First-principles data

* gas-phase proton-transfer reaction WCl6 + CH3SH → W(CH3S)Cl5 + HCl: r2SCAN-D4//ωB97X-D3(BJ) (remark: the same calculation in ωB97M-V missed its lab check on transition metals' reaction enthalpies) reaction enthalpy ΔHr (298 K) 5.8 kJ/mol
* 3C-CSi, Sc-on-Si substitution, 3C polytype, charge 0, spin 1/2, about C3v symmetry, nucleus: Sc with 4 C at 2.10 to 2.17 Å, part of the defect, 2.17 Å from the atom with the most spin: HSE (remark: transition-metal guests' couplings missed their lab check) ⁴⁵Sc hyperfine tensor eigenvalue closest to zero 14.9 MHz, middle-magnitude principal ⁴⁵Sc HFCC 14.9 MHz, principal ⁴⁵Sc hyperfine coupling constant (largest in magnitude) 112 MHz, core-polarization contribution to the ⁴⁵Sc isotropic hyperfine coupling constant -16.2 MHz
* amorphous InGaZnO_x (In/Ga/Zn molar ratio 2/1/3), O atom (bonded to 1 In and 4 Zn at 1.97 to 2.31 Å), pristine structure from quench run 3: r²SCAN (remark: such values missed their lab check; a learned potential made the glass) C_Q (e²qQ/h) of ¹⁷O -1.75 MHz, quadrupolar asymmetry 0.63
* aqueous transformation of the reactants HCl and Ga(OH)2(NHGaF2(H2O))(H2O) into the products Ga(OH)2(NH2)(H2O) and GaF2Cl(H2O), non-ionized species at 1 mol·L⁻¹ in pure water, solvent not modeled explicitly: ωB97M-V/C-PCM//B3LYP-D4 (remark: checked against only a few measurements) reaction Gibbs energy ΔrG at 25 °C -51.7 kJ/mol